formula  symmetry  method  result
ZrTiAu₆  C2/m  DFT-r2SCAN  nearest neighbours (Ti–Au) 2.83 Å; nearest neighbours (Au–Au) 2.84 Å; nearest neighbours (Zr–Au) 2.90 Å
Ca₈SnGe₂  C2/m  DFT-r2SCAN  nearest neighbours (Ca–Ge) 3.02 Å; nearest neighbours (Ca–Sn) 3.16 Å
Pr3EuAl4O12  C2  DFT-r2SCAN  nearest neighbours (Al–O) 1.89 Å; nearest neighbours (Eu–O) 2.37 Å; nearest neighbours (Pr–O) 2.41 Å
ZnAl₃  Pm3̄m  DFT-r2SCAN  nearest neighbours (Zn–Al) 2.81 Å
CuPdO3  P-1  r²SCAN+U  nearest neighbours (Cu–O) 1.91 Å; nearest neighbours (Pd–O) 1.99 Å
Ni2Si  Pmmn  DFT-r2SCAN  nearest neighbours (Ni–Si) 2.25 Å
LaCu₆Au₆  Immm  DFT-r2SCAN  nearest neighbours (Cu–Cu) 2.59 Å; nearest neighbours (Cu–Au) 2.63 Å; nearest neighbours (La–Au) 3.04 Å
Sc₃PdN  Cmcm  DFT-r2SCAN  nearest neighbours (Sc–N) 2.23 Å; nearest neighbours (Sc–Pd) 2.80 Å
BaSrCuO4  I4mm  DFT-r2SCAN  nearest neighbours (Cu–O) 1.89 Å; nearest neighbours (Sr–O) 2.57 Å; nearest neighbours (Ba–O) 2.59 Å
Ti₅RhSb₂  I4/mcm  DFT-r2SCAN  nearest neighbours (Rh–Rh) 2.62 Å; nearest neighbours (Ti–Ti) 2.62 Å; nearest neighbours (Ti–Rh) 2.67 Å; nearest neighbours (Ti–Sb) 2.74 Å
Hg₂MoF₅  C2/m  r²SCAN+U  nearest neighbours (Mo–F) 1.93 Å; nearest neighbours (Hg–F) 2.70 Å
Pb₂In(PO₄)(P₂O₇)  P2₁/c  DFT-r2SCAN  nearest neighbours (P–O) 1.50 Å; nearest neighbours (In–O) 2.11 Å; nearest neighbours (Pb–O) 2.38 Å
La₂Pd₃Al₉  C2/c  DFT-r2SCAN  nearest neighbours (Pd–Al) 2.61 Å; nearest neighbours (La–Al) 3.09 Å
Sc4TiSb5  I4/mmm  DFT-r2SCAN  nearest neighbours (Ti–Sb) 2.82 Å; nearest neighbours (Sc–Sb) 2.89 Å
YMgZr  Pmmn  DFT-r2SCAN  nearest neighbours (Zr–Zr) 3.10 Å; nearest neighbours (Mg–Mg) 3.20 Å; nearest neighbours (Y–Zr) 3.26 Å
AuZn₂  Cmcm  DFT-r2SCAN  nearest neighbours (Au–Zn) 2.68 Å; nearest neighbours (Zn–Zn) 2.69 Å
K₃MnBr₅  I4/mcm  r²SCAN+U+rVV10  nearest neighbours (Mn–Br) 2.49 Å; nearest neighbours (K–Br) 3.20 Å
PbMgSn₂Cl₈  P2/m  r²SCAN+rVV10  nearest neighbours (Mg–Cl) 2.52 Å; nearest neighbours (Sn–Cl) 2.82 Å; nearest neighbours (Pb–Cl) 2.86 Å
Ca₈In₂Bi  Immm  DFT-r2SCAN  nearest neighbours (Ca–Bi) 3.23 Å; nearest neighbours (Ca–In) 3.36 Å; nearest neighbours (Ca–Ca) 3.38 Å
Sr₈CrRh₃O₁₆  I4̄2m  DFT-r2SCAN  nearest neighbours (Cr–O) 1.88 Å; nearest neighbours (Rh–O) 1.95 Å; nearest neighbours (Sr–O) 2.44 Å
K₂BiMoO₄(PO₄)  Ibca  DFT-r2SCAN  nearest neighbours (P–O) 1.54 Å; nearest neighbours (Mo–O) 1.75 Å; nearest neighbours (Bi–O) 2.36 Å; nearest neighbours (K–O) 2.68 Å
Zn11GaSn  C2/m  DFT-r2SCAN  nearest neighbours (Zn–Zn) 2.56 Å; nearest neighbours (Zn–Ga) 2.60 Å; nearest neighbours (Zn–Sn) 3.16 Å
Rb₃AgSe₂  R3̄c  r²SCAN+rVV10  nearest neighbours (Ag–Se) 2.45 Å; nearest neighbours (Rb–Se) 3.44 Å
LaPd₂SbAs  P4/nmm  DFT-r2SCAN  nearest neighbours (Pd–As) 2.53 Å; nearest neighbours (Pd–Sb) 2.63 Å; nearest neighbours (La–As) 3.32 Å
PtAsSe  P2₁3  DFT-r2SCAN  nearest neighbours (As–Se) 2.47 Å; nearest neighbours (Pt–As) 2.51 Å
BiInO₄  Cmmm  DFT-r2SCAN  nearest neighbours (Bi–O) 2.06 Å; nearest neighbours (In–O) 2.14 Å
IrInSn2  Cmcm  DFT-r2SCAN  nearest neighbours (Ir–In) 2.78 Å; nearest neighbours (Ir–Sn) 2.79 Å
TlPdScCl₆  P312  r²SCAN+rVV10  nearest neighbours (Sc–Cl) 2.49 Å; nearest neighbours (Pd–Cl) 2.52 Å; nearest neighbours (Tl–Cl) 3.13 Å
Cs₂TlWF₆  Fm3̄m  r²SCAN+U  nearest neighbours (W–F) 2.08 Å; nearest neighbours (Tl–F) 2.64 Å; nearest neighbours (Cs–F) 3.35 Å
TiTe₅  Cm  r²SCAN+rVV10  nearest neighbours (Ti–Te) 2.84 Å; nearest neighbours (Te–Te) 2.85 Å
molybdenum trifluoride  R3̄c  r²SCAN+U  nearest neighbours (Mo–F) 2.06 Å
CsLiNbCl₆  P3̄1c  r²SCAN+rVV10  nearest neighbours (Nb–Cl) 2.42 Å; nearest neighbours (Li–Cl) 2.52 Å; nearest neighbours (Cs–Cl) 3.42 Å